Calculated properties

Task: estimate the DFT-PBEsol result for HfPdPb (space group F-43m).
Answer: Voigt-Reuss-Hill Poisson ratio ν_VRH 0.315, polycrystalline longitudinal sound velocity 3.946 km/s, aggregate shear-wave velocity VS 2.052 km/s and Debye temperature from elastic constants 246.0 K

Task: estimate the TM result for BaNbP2O8 (space group C2/m).
Answer: formation energy from the elements -2.6 eV per atom

Task: estimate the DFT-PBEsol result for Mg4YSc3Ir2 (space group Amm2) (biaxial ε∥ = -0.75%, (010) plane).
Answer: V/N 21 Å3/atom

Task: estimate the DFT-HSE06 result for W2MnCr3 (space group Amm2).
Answer: formation energy from the elements 0.9 eV per atom

Q: What does DFT (LDA) give for Cr5Pb (space group Cmmm) (remark: doubtful)?
A: The mean density of states in a window of roughly ±0.2 eV centred on EF is 0.819 states/eV per atom, the spin polarization P close to the Fermi level is -33.12 % and the maximum local spin moment is 1.254 Bohr magnetons.

Q: What does DSH give for TiSiC2 (space group P3m1) (at 6 GPa)?
A: The calculated smallest direct gap is 1.893 eV.

Q: What does DFT-PBEsol give for In4Ga2As3Sb3 (space group P3m1) (remark: without LO-TO splitting)?
A: The top zone-centre optical mode is 239 1/cm.

Task: estimate the DFT-HSE06 result for Cd2Hg3ZnS6 (space group Cm).
Answer: average distance between Hg and its 4 nearest neighbours 2.552 Å

Task: estimate the DFT (LDA) result for YNi3Cu2 (space group P6/mmm).
Answer: formation energy from the elements -0.3 eV per atom

Task: estimate the DFT-PBEsol result for K4InI3Br2 (space group C2/m).
Answer: lowest optical-branch frequency at the BZ center (negative for an imaginary mode) 21.07 1/cm, mean high-frequency relative permittivity 3.553 and direction-averaged n(0) 1.885

Q: What does DFT-r2SCAN give for CaAlNi4 (space group F-43m) (at the lattice parameters of CaMgNi4)?
A: The calculated band gap Eg is 0.0 eV.

Task: estimate the WC result for Ga2AlN2P (space group Imm2) (biaxial ε∥ = +0.5%, (100) plane).
Answer: ΔE vs. the undeformed cell 0.619 meV per atom and average of the two in-plane principal stresses (tension taken as positive) 1.495 GPa